First-principles data

[transition-state theory on r2SCAN+rVV10 (no better than guessing on published processes)] Ru(0001), with a full layer of H in fcc hollows versus amorphous Si3N4 with 4.3 NH2 and 4.3 NH per nm², initial uptake of MoF6 with no inhibitor, precursor at 10 Pa (remark: this method missed its lab check on sticking probabilities; first steps on ideal surfaces, not a film's selectivity; one patch of a glass that a learned potential made; the limits are for a further step that takes 1 s or no time; the slab has a lower form; this approach missed its lab check on selectivity; uptake on H-covered Ru may be too low): lower limit of log10 of the uptake rate on H-precovered Ru divided by that on Si₃N₄ at 250 °C = -22.6, lower limit of log10 of the uptake rate on H-precovered Ru divided by that on Si₃N₄ at 400 °C = -19.8, lower limit of log10 of the uptake rate on H-precovered Ru divided by that on Si₃N₄ at 550 °C = -17.8, upper limit of log10 of the uptake rate on H-covered Ru over that on Si₃N₄ at 250 °C = -10.5, upper limit of log10 of the uptake rate on H-covered Ru over that on Si₃N₄ at 400 °C = -7.7, upper limit of log10 of the uptake rate on H-covered Ru over that on Si₃N₄ at 550 °C = -5.6